First-principles data

| Compound | Space group | Theory | E_form [eV/atom] |
|---|---|---|---|
| KNiVS4 | P42/mnm | r²SCAN+rVV10 | -0.97 |
| tetragonal BiNaSTe | P4/nmm, no. 129 | r²SCAN+rVV10 | -0.61 |
| monoclinic As8CaCo3O16 | P2/m, no. 10 | DFT (r2SCAN) | -1.39 |
| rhombohedral Ni2Si3Zn | R3m, no. 160 | DFT (r2SCAN) | -0.33 |
| monoclinic Ag12B6Ga5O24Tl | C2, no. 5 | r²SCANh | -1.42 |
| rhombohedral KNbO2 | R-3m, no. 166 | DFT (r2SCAN) | -2.09 |
| monoclinic P6Pt2Si | P21/c, no. 14 | DFT (r2SCAN) | -0.56 |
| Cd2In2Se5 | C2 | r²SCAN+rVV10 | -0.70 |
| orthorhombic In2LaNi | Cmcm, no. 63 | DFT (r2SCAN) | -0.53 |
| La16AgIn15O48 | P-1 | r²SCANh | -2.75 |
| monoclinic Al6Co8LuY9 | Pm, no. 6 | DFT (r2SCAN) | -0.24 |
| tetragonal AlLa2Mn2Na2O10 | I4/mmm, no. 139 | DFT (r2SCAN) | -2.58 |
| BaHfP2 | P4/nmm | DFT (r2SCAN) | -1.32 |
| CsSc3O5 | Pnma | r²SCAN+rVV10 | -3.51 |
| CaLuGaO4 | Pnma | hybrid DFT (HSE06) | -2.92 |
| monoclinic CuSe4Tl2V | C2/c, no. 15 | r²SCAN+rVV10 | -0.60 |